Simulation summary

| compound | functional | remark | activation barrier from the adsorbed reactant [eV] |
|---|---|---|---|
| reaction Al(N(CH3)2)* → Al* + N(CH3)2* on Al-terminated θ-CuAl2(001) | r2SCAN+rVV10//rev-vdW-DF2 | the same calculation in rev-vdW-DF2 missed its lab check | 0.73 |